First-principles data

| Compound | Symmetry | Functional | Result |
|---|---|---|---|
| double perovskite Ba₂ScNbO₆ | - | r2SCAN | mean Bader basin volume (Ba) 21.7 Å³; mean Bader basin volume (Sc) 8.3 Å³; mean Bader basin volume (Nb) 8.8 Å³; mean Bader basin volume (O) 13.2 Å³ |
| Zr₂CoPt | Amm2 | r2SCAN | volume 18 Å³ per atom |
| Ti3CuN | Cmcm | r2SCAN | electrons per atom (filled shells, Ti 3d) 2.8; band centre from the Fermi level (filled shells, Ti 3d) -1.93 eV; electrons per atom (filled shells, Cu 3d) 9.6; band centre from the Fermi level (filled shells, Cu 3d) -3.63 eV; electrons per atom (filled shells, N 2p) 4.2; band centre from the Fermi level (filled shells, N 2p) -5.32 eV |
| Ca₂YPt₂ | P4/mbm | r2SCAN | shear modulus 28.5 GPa; Young's modulus 75.4 GPa; Poisson ratio 0.32; density 7.65 g/cm³; hydrostatic bulk modulus 68.1 GPa; universal anisotropy index 0.27 |
| Rb₃Ac₂UTe₆ | C2/m | r2SCAN+rVV10 | electrons per atom (filled shells, Rb 4p) 6.0; band centre from the valence band top (filled shells, Rb 4p) -12.03 eV; electrons per atom (filled shells, Ac 6d) 1.8; electrons per atom (filled shells, Ac 5f) 0.4; band centre from the valence band top (filled shells, Ac 5f) -3.11 eV; electrons per atom (filled shells, U 6d) 1.9 |
| MnPuI₆ | P3̄1m | r2SCAN+U+rVV10 | hole mass (in the ab plane) 2.3 m_e; hole mass (along c) 3.2 m_e |
| Li4Zn2F9 | P-3c1 | r2SCAN | field gradient Vzz (Zn) 0.71 ×10²¹ V/m²; field gradient's asymmetry (Zn) 0.00; quadrupole coupling size (Zn) 2.08 MHz; highest NQR line (Zn) 0.624 MHz |
| CsK(OH)I | P2₁/m | r2SCAN+rVV10 | nearest neighbours (O–H) 0.97 Å; nearest neighbours (K–O) 2.56 Å; nearest neighbours (Cs–O) 3.03 Å; nearest neighbours (H–I) 3.30 Å |
| VP2O7 | C2/c | r2SCAN+U | calculated band gap 2.6 eV |
| C₁₅H₁₂F₂O₂ | P1̄ | r2SCAN + spin-orbit coupling | valence spin splitting 0.00 meV; valence spin splitting coefficient α 0.00 eV Å; conduction spin splitting 0.00 meV; conduction spin splitting coefficient α 0.00 eV Å |
| C₁₂H₁₄N₂OS | P1̄ | r2SCAN+rVV10 | energy above hull 157 meV/atom; cohesive energy 4.82 eV/atom; density 1.41 g/cm³ |
| KCoB₄O₆F₃ | P2₁/c | r2SCAN+U | electrons per atom (filled shells, O 2p) 5.0; band centre from the valence band top (filled shells, O 2p) -3.96 eV; electrons per atom (filled shells, F 2p) 5.6; band centre from the valence band top (filled shells, F 2p) -4.26 eV |